First-principles data

formula & symmetry & system & method & remark & result \\
\hline
In4AlAs5 & Cm & - & DFT (PBEsol) & - & volume per atom 26.9 Å3/atom \\
Nb2RhAl3 & P63/mmc & (10-10) surface, 9.0 Å film & HSE06 hybrid DFT & doubtful: it includes the strain energy of another functional's geometry & surface energy 1.97 J/m2 \\